Formula, System, Functional, "min. d(Ti–Ti), intracluster [Å]", Nearest-neighbor distance to a surface Ag atom [Å], Cluster charge by Bader (QTAIM) partitioning [e], Hirshfeld net spin population N↑ − N↓ of the cluster [μB], "Adhesion energy of the cluster to the support, without cluster relaxation energy (positive = attractive) [eV]"
6-atom titanium cluster on the (111) surface of silver, lowest flat-lying form, r²SCAN+rVV10, 2.45, 2.67, 2.97, 4.8, 10.14